Simulation summary

the gas-phase reaction Al(CH3CH(CH2)CH3)2(acac) → Al(CH3CH(CH2)CH3)2 + acac, acac: acetylacetonate
functional: a collision-limit estimate on ωB97M-V//PBE0-D3(BJ) with Lindemann falloff
remark: not checked against measurements
decadic logarithm of the maximum rate coefficient in s⁻¹ at 300 °C in 100 Pa of N$_{2}$: -31.3

Si nitride Si-N scission by H3PO4 (Si(NH2)3-NHSi(OH)3 cluster, aqueous phase), microsolvated by 3 extra waters, 1 mol/L etchant, associative route, not the most favorable path found
functional: ωB97M-V/SMD//B3LYP-D4
remark: this method missed its lab check; ωB97M-V's Si-N barriers are far below those from measured etch rates
overall free-energy barrier ΔG‡ (25 °C, largest climb from the reactants or any earlier minimum): 56.4 kJ mol⁻¹

gaseous TiO⁺, doublet, cation of: titanium monoxide
functional: ωB97X-D3(BJ)
E$_{ZPE}$: 0.073 eV
vibrational wavenumber in the harmonic approximation: 1176 cm⁻¹

electron ionization of gaseous Fe(CO)$_{3}$(NH$_{3}$) with neutral loss of Fe(CO)$_{2}$(NH$_{3}$) to leave CO⁺ and 2 free electrons
functional: ωB97M-V//ωB97X-D3(BJ)
remark: not checked against measurements; spin-contaminated
minimum energy thermochemically required for the reaction at 0 K: 15.56 eV

Ru(0001)/a-SiO$_{2}$/Ru(0001) stack with 1.1 extra O atoms per nm², Si atom (bonded to 3 O at 1.65 to 1.73 Å and 1 Ru at 2.34 Å; 2.1 Å into the amorphous SiO2 from the electrode's outer plane) in a stack
functional: PBEsol ΔSCF on r2SCAN geometries
remark: atoms' shifts narrowly missed their lab check; one small model of the interface; the shift's zero is unsure by a few tenths of an eV; the frozen core made Si's shifts 12% too large in test molecules
Si 2p binding energy shift relative to the average in amorphous SiO$_{2}$ at 3 to 5.5 Å from the metal: -1.55 eV
Si 2p BE shift excluding final-state screening, referenced to the mean line of the amorphous SiO$_{2}$ region 3 to 5.5 Å from the metal: -0.03 eV
screening contribution to the Si 2p binding energy shift relative to the average at 3–5.5 Å from the metal in amorphous SiO$_{2}$: -1.52 eV

rock salt GaN with Be on 2.08% of the cation sites and O on 2.08% of the anion sites, stress-free, one quasi-random Ga47BeN47O cell
functional: r2SCAN+rVV10
volume per cation site: 18.62 Å^3

porous OSG (SiCOH) with CH3/Si = 2/3 (Si$_{27}$C$_{18}$O$_{45}$H$_{54}$ cell), reaction Si-O + HF → Si-F + H-O of one molecule with one Si-O bond, transition state for one representative 1.63 Å bond, attacked Si coordinated to 3 O and 1 C, leaving O coordinated to 2 Si at 133° to that bond
functional: r2SCAN+rVV10
remark: the glass is a bond-switching model
Bader charge on the attacked Si atom: 3.14 e
Bader charge of the leaving oxygen: -1.57 e
atoms-in-molecules (AIM) net charge of the molecule's fluorine: -0.81 e
atoms-in-molecules (AIM) net charge of the transferred hydrogen: 0.69 e

elementary step CH$_{2}$CO* + * → CH$_{2}$C* + O* on Co(0001)
functional: RPBE//rev-vdW-DF2
remark: not checked against measurements
ΔE of reaction with adsorbates at infinite separation: -0.64 eV

Y-doped tetragonal (P42/nmc) Hf$_{0.5}$Zr$_{0.5}$O$_{2}$ with Y on 12.5% of cation sites and compensating vacancies on 3.12% of O sites, in-plane cell vectors of the polar phase's (001) plane scaled by +2% biaxial strain, own orientation of lowest energy, one special quasi-random Hf$_{14}$Zr$_{14}$Y$_{4}$O$_{62}$ cell
functional: LDA
remark: the same calculation in r2SCAN+rVV10 missed its lab check; the tetragonal cell is distorted, and is tetragonal only on average
mean static relative permittivity at constant strain: 30.0
out-of-plane static dielectric constant (constant strain, c axis in plane): 31.6
lowest principal static dielectric constant at constant strain: 24.6
intermediate principal value of the clamped static dielectric tensor: 31.4
highest principal static relative permittivity at constant strain: 34.1

PtAl2 in Fm-3m, C trapped at a vacancy of Al, C next to 4 Al and 1 Pt, host Pt displaced off the lattice sites, including the vacancy's formation, C taken from diamond, removed Al referred to the pure element
functional: r2SCAN
remark: not checked against measurements
solution energy E$_{sol}$ excluding zero-point energy: 4.09 eV

aqueous [Cu(C3H4N2)(OH)], linear, singlet, ligand bound by 1 ring N, protonated at ring N; ligand, in any protonation state: imidazole
functional: B3LYP-D4/C-PCM with no outer waters
Cu–N_ring bond distance: 1.888 Å
Cu–O(hydroxo) bond length: 1.845 Å

an O vacancy near the interface of amorphous Al2O3 on amorphous InGaZn4O7, 2.2 Å into the amorphous InGaZn4O7 from interface 1
functional: HSE06
remark: one site in one model; the glass itself may hold the carrier; a lower structure may be missing; this method missed its lab check
E(+2/0) − E$_{V}$, with E$_{V}$ of amorphous InGaZn$_{4}$O$_{7}$: 1.93 eV